First-principles data

We ran AMSET without the carriers' screening of phonons (r2SCAN's bands fitted to HSE06's, without spin-orbit coupling) on NaSrHgBi (space group P4₂/mmc) (temperature: 300, bands: hse06, carriers: holes, doping: 19) and found that its AMSET-calculated hole mobility μ_h at 300 K is 210 cm2/V·s, its hole mobility μ_h at 300 K along the second-highest-mobility axis (AMSET) is 300 cm2/V·s, its relative contribution of polar optical phonons to hole scattering in the pure crystal at 300 K is 95 %, its polar optical phonon scattering rate of holes in the pure crystal at 300 K is 36.9 per ps, its hole drift mobility μ computed using AMSET at a carrier density of 10¹⁹ cm⁻³ and 300 K is 161 cm2/V·s and its σ (p = 10¹⁹ cm⁻³, 300 K, AMSET) is 257 S/cm.